Formula  Space group  System  Functional  Remark  Result
hexagonal SiC  P6₃mc, No. 186  Si-site Ni at the Si-core 90° partial (Shockley type, basal plane), 4H polytype, Burgers vector 1/3⟨1-100⟩, line along ⟨11-20⟩, glide plane (0001), core structure: glide set, with the single-period reconstruction, one defect per 12.3 Å of line  r2SCAN meta-GGA  this method missed its lab check in Si  binding energy to the dislocation (positive = attractive) at a Fermi level 0.51 eV above the VBM 3.00 eV; binding energy to the dislocation (positive = attractive) at a Fermi level 2.07 eV above the VBM 2.16 eV
cubic Si  Fd3̄m, No. 227  interstitial Mo at the perfect screw dislocation, Burgers vector 1/2⟨110⟩, line along ⟨110⟩, core structure: glide set, reconstructed with a double period, one defect per 15.4 Å of line  HSE06 on r²SCAN geometries  the same calculation in r2SCAN missed its lab check  binding energy to the dislocation in charge state 0 (positive = attractive) 0.73 eV